Computed values

## layered hexagonal (held flat) GaN with Zn on 37.5% of the cation sites and Mo on 12.5% of the cation sites, stress-free, one quasi-random Ga24Zn18Mo6N48 cell
HSE06 on r2SCAN+rVV10 geometries results
remark: not checked against measurements; an electronic state is unsure
valence band top measured from that of the wurtzite phase, using anion alignment: -0.06 eV
CBM offset from the wurtzite phase with alignment at the anions: -0.11 eV

## c-boron nitride, Mg on the B site adjacent to C on the B site (Mg_B–C_B), q = -2
r2SCAN results
Q_N (Bader, single atom at r = 0.9 Å from the defect centre): -1.92 e
Q_N (Bader, single atom at r = 1.9 Å from the defect centre): -1.82 e
Q_B (Bader, single atom at r = 2.0 Å from the defect centre): 2.20 e
Q_N (Bader, single atom at r = 2.2 Å from the defect centre): -2.24 e
Q_B (Bader, single atom at r = 2.3 Å from the defect centre): 2.19 e
2-atom average of the N net atomic charge (Bader) at 2.4 Å from the defect center: -2.19 e

## Pt interstitial in hydrogenated amorphous silicon nitride (a-SiN:H, 20 at.% H), for q = 0, averaged over cells with only the lowest-energy site of each counted
r2SCAN+rVV10 on r2SCAN geometries results
remark: not checked against measurements; the glass is a bond-switching model; the glass settled further in some cells
solution energy relative to bulk Pt: 0.20 eV
solution energy referenced to the isolated Pt atom: -5.91 eV

## MoN (molybdenum mononitride) [No. 62], Cl bound to the N vacancy, Cl with 6 Mo and 7 N neighbors, including N vacancy formation, chemical potentials from gaseous Cl₂ for Cl and the pure element for N
PBEsol on rescaled r2SCAN geometries results
remark: not checked against measurements; the defect's cell may have distorted, which slightly raises its energy
dissolution energy neglecting zero-point vibrations: 4.14 eV
ZPE-corrected solution energy (ZPE from r2SCAN): 4.20 eV

## bare Ir(111) surface, ordered monolayer of the phosphonic acid C8H19O3P (R-PO(OH)2 → RPO3* + H2, R = octyl), grafting density 3.93 molecules/nm², 1 per simulation cell
rev-vdW-DF2 results
remark: this kind of calculation missed its lab check; such changes were mostly too negative
work-function modification Δϕ due to the coating: -1.72 eV

## monoclinic hafnium(IV) oxide, W on the Hf site adjacent to S on the O site (W_Hf–S_O), charge +1, spin 1/2, on the O site with 4 Hf at a mean 2.20 Å, about C1 symmetry, nucleus: W with 6 O at 1.86 to 2.37 Å and 1 S at 2.27 Å, part of the defect and with the most spin
r2SCAN on HSE06 geometries results
remark: transition-metal guests' couplings missed their lab check; the orbital term is left out, and may be large; the isotropic part lacks core polarization; in a test radical the isotropic part was over 25% off the all-electron value
axial part b of the tungsten-183 hyperfine interaction (A∥ = a_iso + 2b): 29.9 MHz

## gaseous Rh(OOH)Cl2
ωB97X-D3(BJ) results
remark: a ground state's spin is unsure
electric dipole magnitude: 3.31 D

## Co [P63/mmc], step along [0001] on the (10-10) surface, unreconstructed, terrace ending in a close pair of planes, one layer high, from the vicinal (2-1-10) surface with terraces 3.7 Å wide, lowest-energy edge termination in PBEsol, whose least coordinated atom is Co with 7 neighbours
RPBE on rescaled PBEsol geometries results
remark: the same calculation in r2SCAN+rVV10 missed its lab check
step energy per repeat unit along the edge: 494 meV
step energy per unit length: 121.4 meV/Å